DFT results

compound	symmetry	case	theory	result
C6H2F4O2	P2_1/c, #14	+3% biaxial strain in the (010) plane	PET-MAD-S 1.6+D3(BJ) (machine-learned potential)	lowest zone-center optical phonon frequency (negative if imaginary) 40.65 1/cm
Pt2Se5Ta2Te3	P3m1, #156	-	rVV10	E_f -0.4 eV/atom
Ga2GeO6Si	P31m, #157	at 3 GPa	HSE06	conduction-band effective mass 0.34 m_0
PdPtSi2	P2_1/m, #11	-	MACE-MPA-0 (machine-learned potential)	volume per atom 15 Å^3/atom